Computed values

According to r²SCAN, an O atom (bonded to 1 Ga and 3 Zn; 3.16 Å from the defect) at an O vacancy (charge +2; the missing O was bonded to 1 In, 1 Ga and 1 Zn; nearest metals Zn at 2.4 Å, In at 2.5 Å, Ga at 2.8 Å, Zn at 3.1 Å and Zn at 3.3 Å) in amorphous oxide with a metal composition of In:Ga:Zn = 1:3:2 (remark: such values missed their lab check; a learned potential made the glass) has a ¹⁷O quadrupole coupling constant (C_Q) of 2.76 MHz and a quadrupole asymmetry parameter η of 0.55.

According to LAK on r2SCAN geometries, an O atom (bonded to 1 Ga and 3 Zn; 2.73 Å from the defect) at interstitial H (charge -1; as H on metal; nearest metals Ga at 1.7 Å, Zn at 1.8 Å, Ga at 2.5 Å, In at 2.9 Å and In at 3.2 Å) in amorphous InGaZnO4 cooled from the melt at 3 K/ps (remark: such values missed their lab check; a learned potential made the glass; usually not the lowest form at this charge) has a ¹⁷O quadrupole coupling constant (C_Q) of -3.15 MHz.

At the HSE06 on r2SCAN geometries level, an O atom (bonded to 3 In; 2.38 Å from the defect) at interstitial H (charge -1; as a hydroxyl; nearest metals Ga at 2.3 Å, In at 2.5 Å, In at 2.7 Å, In at 2.9 Å and Zn at 3.2 Å) in amorphous oxide with a metal composition of In:Ga:Zn = 2:2:1 (remark: such values missed their lab check; a learned potential made the glass; metals trap two of the electrons, and in HSE06 such forms are almost never as stable as charge +1) shows a ¹⁷O quadrupole coupling constant (C_Q) of 6.17 MHz.

At the r²SCAN level, an O atom (bonded to 3 In; 2.53 Å from the defect) at an O vacancy (charge +2; the missing O was bonded to 4 In; nearest metals In at 2.4 Å, In at 2.6 Å, In at 2.6 Å, In at 2.7 Å and Ga at 3.8 Å) in amorphous oxide with a metal composition of In:Ga:Zn = 3:2:1 (remark: such values missed their lab check; a learned potential made the glass) shows a ¹⁷O quadrupole coupling constant (C_Q) of 6.93 MHz and a quadrupole asymmetry parameter η of 0.62.

At the LAK on r2SCAN geometries level, an O atom (bonded to 4 In; 3.59 Å from the defect) at an O vacancy (charge +2; the missing O was bonded to 3 In; nearest metals In at 2.1 Å, In at 2.6 Å, In at 3.4 Å, In at 3.5 Å and In at 3.5 Å) in indium zinc oxide (amorphous, 2 In per 1 Zn) (remark: such values missed their lab check; a learned potential made the glass; the sign means little, as η is near 1) shows a ¹⁷O quadrupole coupling constant (C_Q) of 2.09 MHz.

According to HSE06 on r2SCAN geometries, an O atom (bonded to 3 In and 1 Zn; 2.61 Å from the defect) at an O vacancy (charge +2; the missing O was bonded to 3 In and 1 Ga; nearest metals In at 2.3 Å, In at 2.3 Å, Ga at 2.5 Å, In at 2.6 Å and In at 3.4 Å) in amorphous oxide with a metal composition of In:Ga:Zn = 5:1:3 (remark: such values missed their lab check; a learned potential made the glass) has a ¹⁷O quadrupole coupling constant (C_Q) of 3.42 MHz.

At the HSE06 on r2SCAN geometries level, an O atom (bonded to 3 In and 1 Zn; 3.94 Å from the defect) at interstitial H (charge +1; as a hydroxyl; nearest metals Zn at 2.5 Å, Zn at 2.5 Å, In at 2.8 Å, In at 2.9 Å and In at 3.1 Å) in indium zinc oxide (amorphous, 1 In per 1 Zn) (remark: such values missed their lab check; a learned potential made the glass; the sign means little, as η is near 1) shows a ¹⁷O quadrupole coupling constant (C_Q) of -2.70 MHz.

At the HSE06 on r2SCAN geometries level, an O atom (bonded to 3 In and 1 Ga; 2.64 Å from the defect) at interstitial H (charge -1; as a hydroxyl; nearest metals Zn at 2.3 Å, Ga at 2.5 Å, In at 2.5 Å, Zn at 2.7 Å and Ga at 2.8 Å) in amorphous oxide with a metal composition of In:Ga:Zn = 4:1:1 (remark: such values missed their lab check; a learned potential made the glass; it may ionize in a larger cell; metals trap two of the electrons, and in HSE06 such forms are almost never as stable as charge +1) shows a ¹⁷O quadrupole coupling constant (C_Q) of -2.88 MHz.

According to LAK on r2SCAN geometries, an O atom (of a hydroxyl; neighbours Ga at 1.86 Å (which has 5 O), Ga at 1.95 Å (5 O); H at 0.970 Å; 0.97 Å from the defect) at interstitial H (charge +1; as a hydroxyl; nearest metals Ga at 2.3 Å, Ga at 2.3 Å, Ga at 2.8 Å, Ga at 2.8 Å and Ga at 3.2 Å) in amorphous Ga2O3 (remark: such values missed their lab check; a learned potential made the glass; the sign means little, as η is near 1) has a ¹⁷O quadrupole coupling constant (C_Q) of 6.55 MHz and a quadrupole asymmetry parameter η of 0.97.

At the HSE06 on r2SCAN geometries level, an O atom (bonded to 1 Ga and 3 Zn at 1.90 to 2.02 Å) in gallium zinc oxide (amorphous, 1 Ga per 5 Zn) (defect-free, melt-quenched sample 2) (remark: such values missed their lab check; a learned potential made the glass) shows a ¹⁷O quadrupole coupling constant (C_Q) of 1.40 MHz.

According to r²SCAN, an O atom (bonded to 3 In and 1 Zn; 3.25 Å from the defect) at an O vacancy holding two H (charge +2; as one H on metal and a hydroxyl; the missing O was bonded to 3 In and 1 Ga; nearest metals Ga at 1.7 Å, In at 2.3 Å, In at 2.6 Å, In at 2.9 Å and In at 3.3 Å) in amorphous In-Ga-Zn oxide (In:Ga:Zn = 3:1:1) (remark: such values missed their lab check; a learned potential made the glass) has a ¹⁷O quadrupole coupling constant (C_Q) of -2.93 MHz and a quadrupole asymmetry parameter η of 0.81.

According to LAK on r2SCAN geometries, an O atom (bonded to 1 In and 2 Ga at 1.81 to 2.22 Å) in indium gallium oxide (amorphous, 1 In per 1 Ga) (defect-free, melt-quenched sample 4) (remark: such values missed their lab check; a learned potential made the glass) has a ¹⁷O quadrupole coupling constant (C_Q) of 5.50 MHz.